Simulation summary

| Compound | Space group | Case | Theory | Remark | Result |
|---|---|---|---|---|---|
| Cd3InCr8AsSe3S12 | Pm | - | r²SCAN | - | maximum magnetic moment on an individual atom 2.86 Bohr magnetons; E(lowest non-FM order) − E(FM) 8 meV per magnetic atom |
| Sr5P2O2 | I4/mmm, No. 139 | - | r²SCAN | - | enthalpy of formation -1.9 eV atom⁻¹ |
| AuRuO2 | Cmc21 | - | r²SCAN | - | enthalpy of formation -0.8 eV atom⁻¹ |
| MgAlGeN3 | P21 | - | r²SCAN | - | enthalpy of formation -1.0 eV atom⁻¹ |
| tetragonal Mn2B | I4/mcm, No. 140 | - | r²SCAN | - | shear modulus 175 GPa; E-modulus 414 GPa |
| Zn3O2Te | P2_1, No. 4 | - | r2SCAN+rVV10 | - | mean atomic volume 16 Å³ per atom |
| WNa4Se4S | P2_12_12_1, No. 19 | - | r²SCAN | - | theoretical minimum vertical gap between the valence and conduction bands 1.41 eV |
| K4Pt5I6Cl12 | P-1 | - | r²SCAN | - | bulk modulus B 9 GPa |
| ZnBeRuLa | Pmma, No. 51 | - | r2SCAN+rVV10 | - | shear modulus 33 GPa; E-modulus 88 GPa |
| SrCu3SbO5 | P21 | - | r²SCAN | - | mean atomic volume 14 Å³ per atom |
| WIr2O6 | P4_2/mnm, No. 136 | (110) facet | r²SCAN | - | work function φ 5.4 eV |
| Hg2CuTi-type AlMnTi2 | - | - | r²SCAN | - | theoretical electronic band gap 0.0 eV |
| Ni2Mg5NaO8 | Immm, No. 71 | - | r2SCAN+U | the magnetic order is undecided | net magnetic moment μ 0.2 μB/atom |
| Hf2ScN | P2/m, No. 10 | - | r²SCAN | - | density 10.20 g/cc; energy relative to competing phases 17 meV per atom; DOS at the Fermi level 0.40 per eV per atom |
| ZrY2GeTe6 | C2, No. 5 | - | r2SCAN+rVV10 | - | net magnetic moment μ 0.0 μB/atom |
| Pb2Mg3Na2 | Pmma, No. 51 | - | r²SCAN | - | mean atomic volume 29 Å³ per atom |